Calculations on a C atom (bonded to 3 H and Al; one of 2 alike) of intact adsorbed AlMe2Cl on pristine GaN(10-10) (1.01 nm⁻² coverage) with r2SCAN ΔSCF on r2SCAN+rVV10 geometries (remark: its lab check passed, but had no case like this; at best metastable, as a reacted form is lower) yield a core-level C 1s binding energy (from the vacuum level of the adsorbate-free surface, calibrated to one measured line) of 287.82 eV. Calculations on Cl2 adsorbed on a free monolayer of WS2 (coverage 0.72 per nm², intact) with r2SCAN+rVV10 yield a deformation energy of the surface of 0.00 eV, a deformation energy of the adsorbate of 0.02 eV, an interaction energy of the deformed adsorbate and surface of -0.27 eV, a nonlocal dispersion term of the adsorption energy of -0.13 eV, a zero-point energy change on adsorption of 0.01 eV and a highest harmonic wavenumber of the adsorbate of 460 cm-1. Calculations on substitutional La on the Zr site in baddeleyite (zirconia) with hybrid DFT (HSE06) (remark: less sure for a partly filled d or f shell; the host's gap may be too narrow; not checked against measurements) yield a transition level above valence band (+1/-1) of 1.06 eV. With DFT (r2SCAN), we obtain for cubic zinc-blende AlN with 8.33% of the cations substituted by Be and 8.33% by Si (cell and ions relaxed to zero stress, single Al40Be4Si4N48 SQS cell) (remark: the same calculation in HSE06 missed its lab check) a theoretical band gap (counting any defect levels) of 3.34 eV.